Calculated properties

- gas-phase dissociative ionization e⁻ + BF3(thf) → BF3⁺ + THF + 2 e⁻, thf: tetrahydrofuran: B2GP-PLYP-D3(BJ)//ωB97X-D3(BJ) (remark: not checked against measurements) thermochemical threshold E_th(0 K) 16.16 eV
- gas-phase dissociative ionization e⁻ + Rh(CO)(PMe3) → Rh(CO) + PMe3⁺ + 2 e⁻: PBE0-D3(BJ)//ωB97X-D3(BJ) (remark: not checked against measurements) thermochemical threshold E_th(0 K) 9.44 eV
- gas-phase fragmentation of HOCH2CH2OH into separated CH2CH2OH⁺ (isomerized) and OH⁻ ions by inelastic electron scattering, parent molecule: ethylene glycol: CCSD(T)//ωB97X-D3(BJ) (remark: not checked against measurements) thermochemical threshold E_th(0 K) 8.68 eV
- the gas-phase dissociative electron attachment e⁻ + SnEtCl → SnCl + C2H5⁻: CCSD(T)//ωB97X-D3(BJ) (remark: not checked against measurements) thermochemical threshold E_th(0 K) 2.42 eV
- the gas-phase dissociative ionization e⁻ + IrF(NH2) → Ir(NH2) + F⁺ + 2 e⁻: r²SCAN-D4//ωB97X-D3(BJ) (remark: not checked against measurements; a ground state's spin is unsure) thermochemical threshold E_th(0 K) 22.44 eV
- gas-phase DEA channel GaH2(OH) + e⁻ → GaH2 + OH⁻: r²SCAN-D4//ωB97X-D3(BJ) (remark: not checked against measurements) thermochemical threshold E_th(0 K) 2.86 eV
- gas-phase DEA channel Ir(CO)3(NO) + e⁻ → Ir(CO)3 + NO⁻: ωB97M-V//ωB97X-D3(BJ) (remark: not checked against measurements) thermochemical threshold E_th(0 K) 1.62 eV
- gas-phase dissociative ionization e⁻ + GaF3(NHMe2) → GaF2(NHMe2) + F⁺ + 2 e⁻: B2GP-PLYP-D3(BJ)//ωB97X-D3(BJ) (remark: not checked against measurements) thermochemical threshold E_th(0 K) 23.10 eV
- the gas-phase dissociative ionization e⁻ + Zr(NEtMe)3 → Zr(NEtMe)2⁺ (rearranged) + NEtMe + 2 e⁻: r²SCAN-D4//ωB97X-D3(BJ) (remark: not checked against measurements) thermochemical threshold E_th(0 K) 8.66 eV
- the gas-phase dissociative electron attachment e⁻ + GeFI2 → GeFI + I⁻: ωB97M-V//ωB97X-D3(BJ) (remark: not checked against measurements) thermochemical threshold E_th(0 K) -2.21 eV
- the gas-phase dissociative ionization e⁻ + Nb(NtBu)Cl → Nb(NtBu) + Cl⁺ + 2 e⁻: B2GP-PLYP-D3(BJ)//ωB97X-D3(BJ) (remark: not checked against measurements) thermochemical threshold E_th(0 K) 17.70 eV
- gas-phase dissociative electron attachment e⁻ + SiHMeCl → SiHCl⁻ + CH3: PBE0-D3(BJ)//ωB97X-D3(BJ) (remark: not checked against measurements) thermochemical threshold E_th(0 K) 1.32 eV